Ti3Pt3GeSi2 [P-6] | SevenNet-0 (machine-learned potential) | enthalpy of formation -0.9 eV/atom
rhombohedral MgZn$_{4}$O$_{5}$ [R-3m] | SevenNet-l3i5 (machine-learned potential) (remark: without LO-TO splitting) | maximum zone-center phonon frequency (no LO-TO splitting) 549 cm^-1
InAlAsSb [Pmm2], on the lattice of InGaAsSb | GGA-PBE (remark: doubtful: the gap is so narrow that the bands may be crossed or inverted) | calculated E$_{g}$^dir 0.019 eV
rhombohedral Ge$_{7}$SeTe$_{6}$ [R3] | PET-MAD-S 1.6 (machine-learned potential) | min. optical phonon freq. at Γ (imag. as negative) 63.37 cm^-1